First-principles data

Task: estimate the DD-PBE0 on HSE06 geometries result for a substitutional Tc impurity at the Ti site in rutile titanium(IV) oxide [P4_2/mnm, tetragonal] (charge -2, spin 3/2, about Cs symmetry, nucleus: Ti with 6 O at 2.00 to 2.03 Å, 3.58 Å from the atom with the most spin) (remark: hardly checked against measurements for such a metal; this charge is never the stable one; the orbital term is left out, and may be large).
Answer: A_dip(⁴⁷Ti) (A∥ = A_iso + 2A_dip) 3.52 MHz

Task: estimate the DD-PBE0 on HSE06 geometries result for a substitutional W impurity at the Ti site in tetragonal strontium titanium trioxide (charge +1, spin 1/2, about C1 symmetry, nucleus: Ti with 6 O at 1.88 to 2.03 Å, 3.95 Å from the atom with the most spin) (remark: hardly checked against measurements for such a metal; some of the distortion may be the host's own; the orbital term is left out, and may be large).
Answer: A_dip(⁴⁷Ti) (A∥ = A_iso + 2A_dip) 1.19 MHz

Q: What does PBEsol on HSE06 geometries give for H in an interstitial position complexed with a substitutional Ti impurity at the Al site in wurtzite aluminium nitride (charge +1, spin 1/2, about Cs symmetry, nucleus: Ti with 4 N at 1.94 to 2.14 Å, part of the defect and with the most spin) (remark: transition-metal guests' couplings missed their lab check; this charge is never the stable one; the orbital term is left out, and may be large)?
A: The A_dip(⁴⁷Ti) (A∥ = A_iso + 2A_dip) is 13.7 MHz.

Task: estimate the r²SCAN on HSE06 geometries result for a substitutional Ti impurity at the Si site complexed with a Si-on-N antisite defect in β-trisilicon tetranitride (charge +2, spin 3/2, on the N site with 3 Si at a mean 1.74 Å, about Cs symmetry, nucleus: Ti with 5 N at 2.34 to 2.75 Å and 3 Si at 2.56 to 2.66 Å, part of the defect and with the most spin) (remark: transition-metal guests' couplings missed their lab check; the ground state is unsure; the orbital term is left out, and may be large; in a test radical the isotropic part was over 25% off the all-electron value).
Answer: A_dip(⁴⁷Ti) (A∥ = A_iso + 2A_dip) 0.80 MHz

Q: What does DD-PBE0 on HSE06 geometries give for Ti on Mg's site in MgO [Fm-3m] (charge 0, spin 1, about C2h symmetry, nucleus: Ti with 6 O at 2.14 to 2.19 Å, part of the defect and with the most spin) (remark: transition-metal guests' couplings missed their lab check; the orbital term is left out, and may be large)?
A: The A_dip(⁴⁷Ti) (A∥ = A_iso + 2A_dip) is -6.95 MHz.

Q: What does DD-PBE0 on HSE06 geometries give for a substitutional Ti impurity at the Hf site in hafnium(IV) oxide (HfO2) [Pca2_1, orthorhombic] (charge +1, spin 1/2, about C1 symmetry, nucleus: Ti with 7 O at 1.89 to 2.26 Å, part of the defect, 2.14 Å from the atom with the most spin) (remark: transition-metal guests' couplings missed their lab check; a lower, rearranged state exists; the electron may be partly the host's own; the orbital term is left out, and may be large)?
A: The A_dip(⁴⁷Ti) (A∥ = A_iso + 2A_dip) is -0.24 MHz.